First-principles data

Formula; Symmetry; Method; Remark; Formation energy referenced to the C2/m phases of BiI and BiBr [meV per atom]
Bi2IBr; C2/m; PBE+D3+SOC; doubtful: it includes the strain energy of another functional's geometry; 1.587